Computed values

Crystal  Space group  System  Method  Remark  Result
rutile SnO2(110) hydroxylated to 4.7 terminal OH and 4.7 bridging OH per nm²  -  O atom (in C2F3O2; bonded to C, and to Sn of the surface) of the adsorbed product of the step OH* + CF3COOH → O2CCF3* + H2O, surface concentration Γ = 0.78 nm⁻²  PBEsol ΔSCF on r²SCAN+rVV10 geometries  not checked against measurements; the product may have lower forms  chemical shift ΔEb of the oxygen 1s binding energy relative to oxygen bonded to carbon in CF3COOH vapour -2.02 eV
a Ge dangling bond (backed by three Si) near the interface of SiO2 on relaxed Si0.75Ge0.25(001)  -  0.5 Å into the Si0.75Ge0.25 from interface 2, total charge 0, reaction: Ge• + H2O → Ge-OH + H  LC-ωPBE + transition-state theory with a kT/h prefactor  one path at one site in one model; the released atom ends up bonded, not free; an end point may not be fully relaxed; not checked against measurements  common logarithm of the zero-point-corrected back-reaction rate in s⁻¹ at 125 °C 2.4; common logarithm of the zero-point-corrected back-reaction rate in s⁻¹ at 400 °C 6.9
bare Ru(0001) surface  -  band of the torsion of CH3 bonded to three Ru (one mode per cell) at the reacting site before the step Me* → CH2* + H* (earlier: Me is adsorbed alone), 1.0 nm² surface cell  rev-vdW-DF2  not checked against measurements  out-of-plane IR intensity per cell 0.0 km/mol
the reaction AlH3(N(CH3)3)* → AlH2(N(CH3)3)* + H* on Al/Cu-terminated η2-CuAl(001) (axes b < c < a)  -  -  rev-vdW-DF2  this method puts whole depositions too far uphill  ΔrE for separately adsorbed species 0.26 eV
amorphous oxide of In and Ga in the atomic ratio 1:2  -  O atom (bonded to 1 In and 2 Ga; 3.05 Å from the defect) at an O vacancy (charge 0; the missing O was bonded to 1 In and 2 Ga; nearest metals In at 1.6 Å, Ga at 1.7 Å, Ga at 2.4 Å, Ga at 3.2 Å and Ga at 3.7 Å)  HSE06 on r²SCAN geometries  such values missed their lab check; a learned potential made the glass  nuclear quadrupole coupling constant C_Q of ¹⁷O 6.00 MHz
4H-SiC  P63mc, hexagonal  Sc(Si)-V(C) complex, 4H polytype, charge -2, spin 1/2, on the hexagonal site of C and the quasi-cubic site of Si, about Cs symmetry, nucleus: Sc with 4 C at 2.18 to 2.95 Å, part of the defect and with the most spin  r²SCAN on HSE06 geometries  -  spin-up minus spin-down electron count in the atom's Voronoi cell 0.212 electrons
aqueous cleavage of the Si-Si bond of SiH(OSiH3)2-SiH3 (a cluster model of silicon's native oxide) by HF2⁻ with NH4⁺  -  1 M pre-complexed etchant, +3 explicit H2O, associative route  ωB97M-V/C-PCM//B3LYP-D4  this method missed its lab check; B3LYP-D4 and ωB97M-V disagree, so the saddle may be misplaced  free energy of activation ΔG_act (25 °C, max. rise from reactants or any prior minimum) 81.0 kJ/mol; common logarithm of the transition-state theory (TST) rate per bond per second with 1 molar pre-associated etchant at 25 °C -1.4
ZnGaInO4  P2/m, monoclinic  Li(Zn)-Zn(Ga) complex, Ga and Zn ordered in rows, charge -1, spin 1/2, about C1 symmetry, nucleus: O with 1 Li at 1.95 Å and 2 Zn at 1.97 to 2.01 Å, with the most spin  hybrid DFT (HSE06)  -  p contribution to the site's PAW-sphere spin magnetisation 0.696 electrons